elemental rhodium (Rh) (space group No. 225), open ledge with line direction [11-2] on the (111)-oriented surface, unreconstructed, monatomic step, from vicinal (354), terrace width 10.7 Å | PBEsol (remark: such dipoles came out smaller than the few measured ones) | step-induced dipole moment μ per edge repeat (μ > 0 lowers the work function) 0.369 D
nickel disilicide (NiSi2), type-B ledge (close-packed, with a triangular microfacet as its riser) on the (111)-oriented surface, fluorite structure, unreconstructed, terrace ending in a whole Si-Ni-Si layer, one layer high, from the vicinal (110) surface with terraces 4.4 Å wide, third lowest-energy edge termination in PBEsol at midway chemical potentials, whose least coordinated atom is Si with 3 neighbours, with 1 more Si atom per period than the crystal and its terraces would have | PBEsol (remark: such dipoles came out smaller than the few measured ones) | step-induced dipole moment μ per edge repeat (μ > 0 lowers the work function) -0.176 D
nickel monoaluminide (NiAl) (space group No. 221), ledge along [001] on the (110)-oriented surface, unreconstructed single-layer step, vicinal (320) surface, terrace width 10.1 Å, most stable edge termination in PBEsol at mid-range chemical potentials, lowest-coordinated atom 8-fold Al, excess of 0.5 Al atoms per period relative to bulk plus terraces | RPBE on rescaled PBEsol geometries (remark: such dipoles came out smaller than the few measured ones) | step-induced dipole moment μ per edge repeat (μ > 0 lowers the work function) 0.234 D
elemental ruthenium (Ru) (space group No. 194), open ledge with line direction [1-100] on the (0001)-oriented surface, non-reconstructed (1 1 -2 11) vicinal with single-height steps separating terraces of width 7.4 Å, per-step average over the alternating pair | RPBE on rescaled PBEsol geometries (remark: such dipoles came out smaller than the few measured ones) | step-induced dipole moment μ per edge repeat (μ > 0 lowers the work function) 0.381 D
molybdenum (Mo) (space group No. 229), ledge along [01-1] characteristic of vicinal planes tilted towards (111) from the (211) face, unreconstructed, monatomic step, from vicinal (322), terrace width 9.0 Å | PBEsol (remark: rough, as it depends on the slab's thickness; such dipoles came out smaller than the few measured ones) | step-induced dipole moment μ per edge repeat (μ > 0 lowers the work function) 0.123 D
copper (Cu) (space group No. 225), ledge along [010] on the (100)-oriented surface, unreconstructed, monatomic step, from vicinal (301), terrace width 5.3 Å | PBEsol (remark: such dipoles came out smaller than the few measured ones) | step-induced dipole moment μ per edge repeat (μ > 0 lowers the work function) 0.080 D
RuAl (space group Pm-3m), step along [011] on the Al-ended (100) surface, unreconstructed, one layer high, from the vicinal (2 -1 1) surface with terraces 4.2 Å wide, second lowest-energy edge termination in PBEsol at midway chemical potentials, whose least coordinated atom is Al with 4 neighbours, with 1 more Al atom per period than the crystal and its terraces would have | r2SCAN+rVV10 on rescaled PBEsol geometries (remark: such dipoles came out smaller than the few measured ones) | step-induced dipole moment μ per edge repeat (μ > 0 lowers the work function) -0.554 D
TiN (space group Fm-3m), step along [011] on the (100) surface, unreconstructed, one layer high, from the vicinal (9 -1 1) surface with terraces 13.4 Å wide, second lowest-energy edge termination in PBEsol at midway chemical potentials, whose least coordinated atom is Ti with 3 neighbours, with 0.5 fewer N atoms per period than the crystal and its terraces would have | PBEsol (remark: such dipoles came out smaller than the few measured ones) | step-induced dipole moment μ per edge repeat (μ > 0 lowers the work function) -0.189 D
aluminium (Al) (space group No. 225), ledge along [011] on the (100)-oriented surface, unreconstructed, monatomic step, from vicinal (3 -1 1), terrace width 4.3 Å | PBEsol (remark: rough, as it depends on the slab's thickness; such dipoles came out smaller than the few measured ones) | step-induced dipole moment μ per edge repeat (μ > 0 lowers the work function) 0.040 D
moly disilicide (MoSi2), ledge along [1-11] on the (110)-oriented surface, C11b structure, unreconstructed, one layer high, from the vicinal (4 3 -1) surface with terraces 13.7 Å wide, lowest-energy edge termination in PBEsol at midway chemical potentials, whose least coordinated atom is Si with 5 neighbours, stoichiometric | r2SCAN+rVV10 on rescaled PBEsol geometries (remark: such dipoles came out smaller than the few measured ones) | step-induced dipole moment μ per edge repeat (μ > 0 lowers the work function) -0.221 D